Computed values

formula & case & theory & remark & defect-induced Si 2p core-level binding-energy shift without final-state effects, for an individual atom 4.1 Å from the defect centre [eV] \\
\hline
atomistic model 2 of SiO$_{2}$ on the (001) surface of silicon & Si dangling bond (backed by three Si, a centre of the Pb family) (charge 0; spin moment 1 μB; 1.1 Å into the Si from the interface; nearest its centre are Si at 0.0 Å, Si at 2.3 Å and Si at 2.4 Å) in a stack & PBEsol on HSE06 geometries & atoms' shifts narrowly missed their lab check; one small model of the interface & -0.01 \\